rev-vdW-DF2 gives substitutional Pd on a top-layer Ti site of the Si/Ti-terminated C54 TiSi₂(131) surface (a < b < c setting) a perpendicular height of palladium measured from the outermost atoms of the clean surface of -0.38 Å, a deviation of the palladium atom from the regular lattice position of 0.35 Å, a Pd–Si nearest-neighbour distance of 2.49 Å, a Pd–Ti nearest-neighbour distance of 2.86 Å, a partial charge on Pd from Bader analysis of -0.72 e and a maximal displacement magnitude among host atoms of 0.14 Å.